First-principles data

NaRu3Si2 (P6/mmm) / SevenNet-l3i5 (machine-learned potential) / energy of formation -0.1 eV/atom
AuPSn2O6 (Pmm2) / MACE-MPA-0 (machine-learned potential) (remark: without LO-TO splitting) / top optical phonon 696 cm-1
CoNiAu2Sn4 (P2/m), +3% biaxial strain in the (100) plane, other dimensions held / r2SCAN / density of states within about 0.2 eV of the Fermi level 0.497 states/eV per atom / energy relative to the unstrained cell 24.27 meV/atom / mean in-plane stress, positive in tension 6.278 GPa
Ga7Sb4As3 (R3m) / PET-OMAD-S (machine-learned potential) (remark: without LO-TO splitting) / top optical phonon 248 cm-1
B6N5P (Cm) / GFN1-xTB (tight binding) / shear modulus (Hill average) 271.5 GPa / Young's modulus (Hill average) 633.5 GPa / Poisson's ratio (Hill average) 0.167 / Vickers hardness (empirical estimate) 41.00 GPa / longitudinal speed of sound in a polycrystal 14.27 km/s
Mn2SbPSe6, 2D sheet / HSE06 / theoretical band gap 0.0 eV
alpha-LiAlO2 (R-3m), +1% uniaxial strain along [0001] / GW (G₀W₀@PBE) / theoretical smallest direct gap 9.259 eV
SnSi2Ge3 (C222) / PET-OMat-S (machine-learned potential) / volume 24 Å³/atom
CdHg5Te6 (C2) / PET-OMat-S (machine-learned potential) / volume 34 Å³/atom
Mg2CdZnO4 (P3m1) / MACE-MPA-0 (machine-learned potential) / volume 13 Å³/atom
Ta3VO10 (P4mm) / PBE+U / hole mass (harmonic mean over directions) 1.483 m_e
GaAl3P2As2 (Pmm2) / PBE (remark: without LO-TO splitting) / top optical phonon 432 cm-1
BiS2 (C2/m) / PBE+D3(BJ) / energy of formation -0.4 eV/atom
1T-HfSe2 (P-3m1), +1% biaxial strain in the (0001) plane, other dimensions held / PBE+D3(BJ) / hole mass (harmonic mean over directions) 0.398 m_e / energy relative to the unstrained cell 1.619 meV/atom / mean in-plane stress, positive in tension 1.393 GPa
rock salt NiO / LAK (remark: not the ground state) / net moment 1.0 μB/atom
Sb2SeTe2, 2D sheet, +1.5% biaxial strain in its plane / PBEsol / theoretical smallest direct gap 0.808 eV